Calculated properties

Formula & Case & Theory & Shortest bond length from Fe to the ligand's carboxyl O [Å] & Longest bond length from Fe to the ligand's carboxyl O [Å] & Bond length from Fe to the ligand's alcohol OH [Å] & Shortest bond length from Fe to water [Å] & Longest bond length from Fe to water [Å] \\
\hline
aqueous [Fe(C6H5O7)(H2O)3]⁻ & octahedral, quintet, ligand bound by 1 alcohol OH and 2 carboxyl O, protonated at coordinated alcohol O; ligand, in any protonation state: citrate & B3LYP-D4/C-PCM with no outer waters & 2.058 & 2.105 & 2.151 & 2.170 & 2.193 \\